Task: estimate the r2SCAN meta-GGA result for the (010) surface of Sn2IF3 in Cmcm (ending in half a plane of I over 2 Sn).
Answer: isotropic surface stress f (tensile positive) 0.1 N/m

Q: What does HSE06 hybrid DFT give for orthorhombic Ba$_{5}$F$_{2}$N$_{4}$Zr(100) in Amm2 (Ba$_{2}$N-terminated, with ZrN$_{2}$ beneath, from the bulk band edges) (remark: The ionisation energy lies outside the usual range, so it may be wrong)?
A: The electron affinity χ is 0.21 eV.

Q: What does HSE06 hybrid DFT give for monoclinic Cd$_{2}$Se$_{3}$TeZn$_{2}$(11$\bar{1}$) in C2 (CdSe-terminated, with ZnSe beneath, from the bulk band edges)?
A: The valence band maximum below the vacuum level is 6.01 eV.

Task: estimate the r2SCAN meta-GGA result for α-strontium diphosphate(001) (SrO$_{2}$-terminated, with P beneath, from the bulk band edges).
Answer: electron affinity χ 0.35 eV

Task: estimate the DD-RSH-CAM result for a vacancy on the O sublattice (VO) in monoclinic BNaO$_{8}$S$_{2}$ in P2/c (site 4g at 0.33 0.34 0.81) (remark: further charges may be stable).
Answer: (2+/0) thermodynamic transition level above the valence band edge 4.47 eV and (2+/0) thermodynamic transition level below the conduction band edge 7.30 eV

Q: What does r2SCAN meta-GGA give for trigonal BaCaCr$_{2}$O$_{8}$(10$\bar{1}$0) in P$\bar{3}$m1 (terminated by O (out of CrO$_{2}$), with CrO (out of CrO$_{2}$) and 2 O beneath)?
A: The outward displacement of the outermost O atoms relative to the slab centre is -0.18 angstrom.

Task: estimate the HSE06 hybrid DFT result for the C–Cl complex (CO–ClO) in monoclinic zirconium dioxide (remark: a level of C_O–Cl_O may be missing; shallow levels aren't counted).
Answer: minimum stable defect charge q -2 e

Q: What does r²SCAN+rVV10 give for the (001) surface of MnF5 in P21 (ending in half a plane of F over F, Mn, half a plane of F and F) (remark: The electron affinity lies outside the usual range, so it may be wrong)?
A: The isotropic surface stress f (tensile positive) is -0.1 N/m.

Task: estimate the r2SCAN meta-GGA result for the (-112) surface of AgBiFe2O6(O2) in P1 (ending in Ag over O, from the bulk band edges).
Answer: electron affinity χ 5.37 eV

Task: estimate the r²SCAN with HSE06 band edges result for a Ho-on-Ca substitution (HoCa) in calcium metagermanate garnet (site 8c at 0 0 0, in the growth that favours it most) (remark: further charges may be stable).
Answer: defect formation energy of the +1 charge state for E$_{F}$ at the valence band edge -3.36 eV

Q: What does r2SCAN meta-GGA give for rhombohedral AcF$_{6}$Sc in R$\bar{3}$?
A: The energy above the ground-state hull is 115 meV per atom, the cohesive energy per atom is 5.90 eV atom⁻¹, the mass density is 3.90 g cm⁻³ and the formation energy per atom including spin-orbit coupling is -4.299 eV atom⁻¹.

Q: What does r²SCAN with HSE06 band edges give for a Ga-on-Ge substitution (GaGe) in orthorhombic Ge$_{3}$Ru$_{2}$ in Pbcn (site 8d at 0.17 0.07 0.59, in the growth that favours it most)?
A: The defect formation energy of the 0 charge state for E$_{F}$ at the valence band edge is 0.17 eV and the defect formation energy of the -1 charge state for E$_{F}$ at the valence band edge is 0.17 eV.

Task: estimate the r²SCAN with HSE06 band edges result for a N-on-O substitution (NO) in orthorhombic H$_{3}$LiO$_{5}$S in Pna2$_{1}$ (site 4a at 0.01 0.3 0.47).
Answer: (+/0) thermodynamic transition level above the valence band edge 1.83 eV, (+/0) thermodynamic transition level below the conduction band edge 5.86 eV, (0/−) thermodynamic transition level above the valence band edge 2.22 eV and (0/−) thermodynamic transition level below the conduction band edge 5.47 eV

Task: estimate the r2SCAN meta-GGA result for tetragonal In$_{2}$P$_{4}$SnZn(001) in I$\bar{4}$2m (terminated by half a plane of ZnSn, with 2 P beneath, from the bulk band edges).
Answer: valence band maximum below the vacuum level 5.10 eV

Q: What does r²SCAN+rVV10 give for the (11-20) surface of CuPt-ordered InGaAs2 in R3m (ending in InGaAs2 over InGaAs2)?
A: The calculated surface band gap is 0.16 eV.

Q: What does HSE06 hybrid DFT give for the Fe–Li complex (FeGa–LiGa) in beta-gallium(III) oxide?
A: The (−/2−) thermodynamic transition level above the valence band edge is 1.80 eV and the (−/2−) thermodynamic transition level below the conduction band edge is 2.39 eV.

Task: estimate the r²SCAN with HSE06 band edges result for a vacancy on the Sb sublattice (VSb) in double perovskite Ba$_{2}$DyO$_{6}$Sb.
Answer: zero-phonon line for electron capture in charge state -1 3.05 eV, reorganisation energy λ for electron capture by a centre of charge -1 2.85 eV, average phonon energy ⟨ħω⟩ for electron trapping at a defect of charge -1 40 meV, lower-bound estimate of the Huang–Rhys parameter S for electron trapping in charge state -1 70.6 and configuration-coordinate crossing-point barrier for electron capture by the -1 charge state 0.00 eV

Task: estimate the r²SCAN+rVV10 result for a self-trapped electron in Sb2Te2S in R-3m (remark: no self-trapped carrier was found).
Answer: self-trapping energy 0.00 eV

Task: estimate the r²SCAN with HSE06 band edges result for an O interstitial (O$_{\mathrm{i}}$) in monoclinic Ca$_{4}$Nb$_{2}$O$_{9}$ in P2$_{1}$/c (remark: further charges may be stable).
Answer: (0/2−) thermodynamic transition level above the valence band edge 2.68 eV and (0/2−) thermodynamic transition level below the conduction band edge 2.27 eV

Task: estimate the DD-RSH-CAM result for a Si-on-B substitution (SiB) in monoclinic BO$_{12}$S$_{3}$Y in C2/c.
Answer: (+/−) thermodynamic transition level above the valence band edge 6.50 eV and (+/−) thermodynamic transition level below the conduction band edge 4.10 eV

Q: What does r2SCAN meta-GGA give for the (101) surface of chalcopyrite BeSnAs2 in I-42d (ending in Sn over As and, on the other side, ending in As over Sn)?
A: The mean surface energy γ is 1.15 J/m2 and the mean direction-averaged surface stress (tensile positive) is 1.5 N/m.

Q: What does r²SCAN+rVV10 give for tetragonal SbYZr in I4/mmm?
A: The distance between nearest zirconium atoms is 3.01 angstrom, the d$_{NN}$(Zr–Sb) is 3.06 angstrom and the d$_{NN}$(Y–Sb) is 3.10 angstrom.

Task: estimate the r²SCAN+rVV10 with HSE06 band edges result for a F-on-Te substitution (FTe) in monoclinic Ag$_{2}$Ga$_{2}$Se$_{3}$Te in C2.
Answer: (+/−) thermodynamic transition level above the valence band edge 0.93 eV and (+/−) thermodynamic transition level below the conduction band edge 0.44 eV

Q: What does HSE06 hybrid DFT give for trigonal AsO$_{6}$SbZn(10$\bar{1}$2) in P$\bar{3}$1c (terminated by 2 O, with O beneath, from the bulk band edges)?
A: The electron affinity χ is 5.52 eV.